Calculated properties

copper aluminum ditelluride (CuAlTe2) (space group Pm) by LDA => hole mass (harmonic mean over directions) 0.305 m_e
Ga6As5Sb (space group Pm), Al substituting for Ga (AlGa) (site 2 of 6), 1 in 24 by PBEsol => computed gap between filled and empty levels 0.000 eV